Calculated properties

Sr2GeN2 (P42/mbc) was studied in DFT-r2SCAN, where its formation energy from the elements equals -0.82 eV atom⁻¹.

Within DFT-r2SCAN, SrCo2Ga5 (Immm, orthorhombic) is found to have a formation energy from the elements of -0.29 eV atom⁻¹.

Within DFT-r2SCAN, Mn2Co3Si8 (P4/mmm) is found to have a formation energy from the elements of -0.31 eV atom⁻¹.

Within DFT-r2SCAN, AcGe3 (P63/mmc) is found to have a formation energy from the elements of -0.45 eV atom⁻¹.

Within DFT-r2SCAN, NaCaLa4Pt6As6 (C2, monoclinic) is found to have a formation energy from the elements of -1.26 eV atom⁻¹.

Bi2TeS2 (R-3m, rhombohedral) was studied in HSE06+D3, where its formation energy from the elements equals -0.24 eV atom⁻¹.

Within DFT-r2SCAN, BiMgZnO2(AsO4) (P21/m, monoclinic) is found to have a formation energy from the elements of -1.79 eV atom⁻¹.

Ni6V2O9 (R-3, rhombohedral) was studied in DFT-HSE06, where its formation energy from the elements equals -1.82 eV atom⁻¹.

NaInS2 (R-3m, rhombohedral) was studied in DFT-r2SCAN, where its formation energy from the elements equals -1.11 eV atom⁻¹.

Within DFT-r2SCAN, Be2PN3 (Cmc21, orthorhombic) is found to have a formation energy from the elements of -1.17 eV atom⁻¹.

Y2Sc3O7 (C2/m, monoclinic) was studied in DFT-r2SCAN, where its formation energy from the elements equals -3.74 eV atom⁻¹.

Within r2SCAN+U, Ba2NiPtO6 (P21/m, monoclinic) is found to have a formation energy from the elements of -1.84 eV atom⁻¹.

PbGd2ZrO7 (Imma, orthorhombic) was studied in DFT-r2SCAN, where its formation energy from the elements equals -3.01 eV atom⁻¹.

Within r2SCAN+rVV10, Sr9Bi2Te6 (Cmcm, orthorhombic) is found to have a formation energy from the elements of -1.71 eV atom⁻¹.

WRe5Ga6Si6 (Pmm2) was studied in DFT-r2SCAN, where its formation energy from the elements equals -0.25 eV atom⁻¹.

Within DFT-r2SCAN, LaNi2Al3 (P6/mmm, hexagonal) is found to have a formation energy from the elements of -0.59 eV atom⁻¹.